Computed values

With PBEsol, we obtain for tetragonal BaFe₂Se₄ (101) (#87) (t_film = 12.9 Å) (remark: not the ground state; doubtful) an electron work function of 4.8 eV.
With HSE06, we obtain for trigonal KNaCd₂Sb₂ (112̄0) (#164) (t_film = 4.8 Å) an average nearest-neighbour interatomic distance of 3.035 Å, a slab thickness between the outermost nuclei of 4.369 Å and a minimum nearest-neighbour distance of 2.822 Å.
Calculations on tetragonal Y₂NiAl₄Si₂ (001) (#139) (t_film = 9.5 Å) with LDA (remark: doubtful: it includes the strain energy of another functional's geometry) yield a specific surface energy of 1.4 J m-2.
With PBEsol, we obtain for orthorhombic MgScGa (001) (#62) (t_film = 16.6 Å) a N(E) within ~0.2 eV of E_F of 0.700 states/eV per atom.
Calculations on a neutral interstitial H atom in monoclinic Ba₂Pd₆AlB (#12) (30-atom supercell) with HSE06 yield a N(E) within ~0.4 eV of E_F of 0.302 states/eV per atom.
With LDA, we obtain for orthorhombic Mg₂Pt₃Al (010) (#65) (t_film = 6.2 Å) (remark: doubtful: it includes the strain energy of another functional's geometry) a specific surface energy of 2.0 J m-2.
Calculations on Pb on the Mo site (site 1 of 2) in beta-MgMoO₄ (site fraction 1/4) with rSCAN yield an onset energy of strong light absorption (abs. coeff. 10/μm) of 4.080 eV, a 589 nm reflectivity of 13.31 %, a RI at 589 nm of 2.145, an Im(ñ) at 589 nm of 0.086, a RI at 193 nm of 1.796 and an Im(ñ) at 193 nm of 0.720.
Calculations on tetragonal Sc₂PdAg (110) (#123) (t_film = 7.0 Å) with vdW-DF3-opt2 yield an electron work function of 3.7 eV.
Calculations on Ba on the K site (site 2 of 2) in rhombohedral K₂InBiCl₆ (#146) (site fraction 1/8) with BLYP yield a calculated largest gap near E_F of 2.152 eV and a calculated HOMO-LUMO energy gap ΔE_HL of 0.000 eV.
Calculations on monoclinic MnPtSe₄ (#12) with TM (remark: not the ground state) yield a total magnetic moment per atom of 0.5 μ_B/atom.
Calculations on rhombohedral Sc₄Pd₂CuIn (101̄0) (#166) (t_film = 4.1 Å) with HSE12 yield a N(E) within ~0.2 eV of E_F of 0.605 states/eV per atom.
With SevenNet-l3i5 (machine-learned potential), we obtain for a neutral Na vacancy in rhombohedral NaBiF₆ (#148) (32-atom host supercell, chemical potentials taken from the elemental phases) a formation energy E_f of 6.5 eV.
With r2SCAN+D3(BJ), we obtain for monoclinic TiHfS₄ (#12) a V/N of 21 Å³/atom.
With TASK, we obtain for rhombohedral Au₄In₅Sn₃ (#160) a N(E) within ~0.4 eV of E_F of 0.303 states/eV per atom.
Calculations on the neutral Sr self-interstitial in monoclinic Sr₃PtPd₈ (#12) (36-atom host supercell, chemical potentials taken from the elemental phases) with PBEsol yield a formation energy E_f of 1.8 eV.
With HSE06, we obtain for Au substituting for V in scheelite-type LuVO4 (I41/a) (25% Au) a length of lattice vector c of 10.87 Å, an average distance from the dopant site to its 4 nearest neighbors of 1.953 Å and a ΔV_atom/V_atom of 0.710 %.
Calculations on the (001) surface of CsTlTeSe2 (C2/m) (9.0 Å film) with MS1 (remark: doubtful) yield an electron work function of 3.4 eV.
With PBEsol, we obtain for RhCo8 (I4/mmm) a N(E) within ~0.4 eV of E_F of 1.205 states/eV per atom, a DOS spin polarization near E_F of -47.18 % and a maximum spin magnetic moment on a single atom of 1.727 μB.
With HSE06, we obtain for Sn on the Pt site in L12 TiPt₃ (site fraction 1/24) a N(E) within ~0.4 eV of E_F of 0.583 states/eV per atom.
Calculations on tetragonal Ag₃AuIn₈ (#89) with r2SCAN yield a formation enthalpy of -0.1 eV/atom.
Calculations on monoclinic Ga₂SSe₂ (010) (#8) (t_film = 7.5 Å) with HSE06 yield a specific surface energy of 0.3 J m-2.
With HSE06, we obtain for tetragonal Ti₂CuH₂ (#139) a calculated energy band gap of 0.0 eV.
With r2SCAN, we obtain for a neutral O interstitial in Ca4MgAg3 (P4/mmm) (32-atom cell) a maximum displacement of a host atom from its unrelaxed position of 0.528 Å.
Calculations on the (110) surface of Au8Ag3In2 (Cmmm) (21.0 Å film) with PBEsol yield a specific surface energy of 0.9 J m-2.